Simulation summary

Compound; Space group; Theory; Remark; Energy of formation [eV per atom]
rhombohedral In5As3Sb2; R3m, No. 160; AM05; doubtful: it includes the strain energy of another functional's geometry; -0.14
tetragonal La3RuZn2; P4/mmm, No. 123; LAK; doubtful: it includes the strain energy of another functional's geometry; -0.28
tetragonal LaPdGeC; P4/nmm, No. 129; r²SCAN; -; -0.50
tetragonal Be2SnPbSb4; I-4, No. 82; vdW-DF3-opt1; -; 0.07
hexagonal HfAuZn; P-6m2, No. 187; r²SCAN; -; -0.42
orthorhombic SrYAgS2Se; Cmcm, No. 63; AM05; doubtful: it includes the strain energy of another functional's geometry; -1.62
tetragonal BaSrTa2N2O4; I4mm, No. 107; r²SCAN; -; -2.62
cubic PdAu3N; Pm-3m, No. 221; OFR2; -; 0.57